Q: What does ωB97X-D3(BJ) give for an intermediate of the gas-phase ligand exchange Cu(dmap)2 + SiH2I2 → Cu(dmap)I + SiH2IOCH(CH2N(CH3)2)(CH3) (doublet, with both the old and the new bonds; dmap: 1-dimethylamino-2-propoxide)?
A: The relative entropy at 298 K and 1 bar (vs. separated reactants) is -192.4 J/(mol K), the sum of Hirshfeld atomic charges Σq over the fragment from reactant 1 is 0.32 e and the net spin population (α − β) on the first reactant moiety is 0.99.

Task: estimate the DFT-PBEsol result for the band of the Mo-Cl stretch of Cl bonded to Cu and Mo (one mode per cell) at the reacting site after the step MoO2Cl2 → MoO2Cl* + Cl* on Cu(110) (clean) (1.1 nm² per periodic cell) (remark: such values missed their lab check in r2SCAN+rVV10; the product may have lower forms).
Answer: ν̃_harm 337 cm-1

Q: What does DFT (LDA) give for calcium-doped wurtzite ZnO (25% of cation sites) ((0001) growth plane, +2% biaxial strain, one quasi-random Zn36Ca12O48 simulation cell, free of domain walls) (remark: not checked against measurements)?
A: The piezoelectric stress coefficient e33 is 2.00 C/m², the piezoelectric stress coefficient e31 is -0.54 C/m², the piezoelectric stress coefficient e15 is -0.35 C/m² and the effective piezoelectric stress coefficient e31,f of a clamped film is -2.08 C/m².

Task: estimate the DFT-HSE06 result for V_As near the interface of coherently strained Al0.25Ga0.75As on GaAs(001) (0.7 Å inside the GaAs layer from interface no. 1, 4-fold Ga coordination) (remark: one site in one model; one charge is only metastable; this method missed its lab check).
Answer: ε(+3/+1) − E_VBM, GaAs -0.08 eV, CTL (+3/+1) depth below the GaAs CBM 1.33 eV, ε(+3/+1) − E_VBM, Al0.25Ga0.75As 0.06 eV, CTL (+3/+1) depth below the Al0.25Ga0.75As CBM 1.51 eV, ε(+2/+1) − E_VBM, GaAs -0.24 eV and CTL (+2/+1) depth below the GaAs CBM 1.49 eV